DFT results

| crystal | symmetry | system | functional | remark | result | experiment |
|---|---|---|---|---|---|---|
| ordered Si$_{0.1}$Ge$_{0.9}$ | Imm2, no. 44 | - | PBEsol | - | atomic volume 22.7 Å³/atom | - |
| PbSi$_2$ | P3m1, no. 156 | - | PBE+rVV10L | - | atomic volume 26.0 Å³/atom | - |
| simple cubic Bi | - | - | vdW-DF-cx | - | K$_0$ 52 GPa | Bi (trigonal, R-3m): bulk modulus 32.5 GPa (single crystal, 300 K, Reuss value from single-crystal elastic constants) |
| AgCu | P4/mmm | - | r2SCAN | - | ρ 9.854 g/cm^3; average nearest-neighbor distance ⟨d$_{NN}$⟩ 2.715 Å; shortest Ag–neighbor distance in the first coordination shell 2.715 Å; largest Ag–ligand distance in the first coordination shell 2.774 Å | AgCu (amorphous): density 9.75 g/cm³ (metallic glass) |
| Sr$_2$HfZrO$_6$ | Fm$\bar{3}$m, no. 225 | P = 5 GPa | TPSS | - | calculated bandgap energy 3.67 eV | - |
| SnPtS$_4$ | P2/m, no. 10 | - | PBE | - | calculated bandgap energy 0.80 eV | - |
| Ti2AlN | P63/mmc | -0.5% biaxial strain in the (10-10) plane | PBE | - | DOS near E$_F$ (about ±0.2 eV) 0.463 states/eV per atom | - |
| NiCu8Sn3 | I-4m2 | - | r2SCAN | doubtful: it includes the strain energy of another functional's geometry | formation energy 0.05 eV/atom | - |
| CoPtPd$_2$Si$_4$ | Pm, no. 6 | - | PET-OMat-S (machine-learned potential) | - | formation energy -0.56 eV/atom | - |
| ZrPtS$_2$Se$_2$ | - | isolated sheet, uniaxial strain ε$_{yy}$ = +3%, y in-plane and ⊥ shortest lattice vector | PBE | - | strain energy 5.343 meV atom⁻¹; uniaxial stress (tension positive) 1.532 N/m | - |
| ZnSiN$_2$ | P3m1, no. 156 | biaxially strained by +3.6% in the (0001) plane | LDA | - | strain energy 32.10 meV atom⁻¹; average of the two in-plane principal stresses (tension taken as positive) 13.24 GPa | - |
| YCoNb$_2$O$_8$ | P2/c, no. 13 | - | PBE+U | - | highest spin moment of any atom 3.090 μ_B | - |
| Ga$_3$InAlN$_5$ | Cm, no. 8 | - | PET-OMat-S (machine-learned potential) | - | atomic volume 10.2 Å³/atom | - |
| AuAlAsI | R3m, no. 160 | biaxially strained by -0.8% in the (0001) plane | PET-MAD-S 1.6 (machine-learned potential) | - | strain energy 1.120 meV atom⁻¹; average of the two in-plane principal stresses (tension taken as positive) -0.817 GPa | - |
| TiSiC2 | P63mc | +3% uniaxial strain along [0001], other dimensions held | PBE | doubtful | direction-averaged optical dielectric constant 13.04; static refractive index n(0) averaged over directions 3.612 | - |
| Y$_3$Ga$_4$N$_7$ | C2/m, no. 12 | - | mBJ | doubtful | average electron effective mass 0.88 mₑ | - |